Formula	Case	Theory	Remark	Lower limit of log10 of the uptake rate on oxidised Ru over that on SiO2 (250 °C)	Lower limit of log10 of the uptake rate on oxidised Ru over that on SiO2 (350 °C)	Upper limit of log10 of the uptake rate on oxidised Ru over that on SiO2 (250 °C)	Upper limit of log10 of the uptake rate on oxidised Ru over that on SiO2 (350 °C)
disordered RuO2 layer on Ru(0001), with 3.8 OH per nm² (a model of ruthenium's native oxide) versus amorphous SiO2 with 4.1 OH per nm²	initial uptake of tricarbonyl(trimethylenemethane)ruthenium with no inhibitor, precursor gas at 10 Pa	transition-state theory on r²SCAN+rVV10 (no better than guessing on published processes)	this method missed its lab check on sticking probabilities; first steps on ideal surfaces, not a film's selectivity; one patch of a glass that a learned potential made; the limits are for a further step that takes 1 s or no time; the reference surface relaxed to a lower form; the slab has a lower form; this approach missed its lab check on selectivity; uptake on oxidised Ru may be too low	1.2	-1.0	4.0	5.4